Computed values

AgBr (silver bromide), 2D form, same cell size and shape as AgI | PBEsol+D3(BJ) | calculated minimum direct band gap 2.020 eV